Within r2SCAN+U, VWO₄ (vanadium tungsten oxide) (space group Pbcn) is found to have a resistivity times mean free path along worst axis of 846 ×10⁻¹⁶ Ω m² and a spin polarisation of current of 100 %.
HfNi₁₅Sb₄ (hafnium nickel antimonide) (space group P4/mmm) was studied in r²SCAN, where its states at the Fermi level equals 0.76 per eV per atom.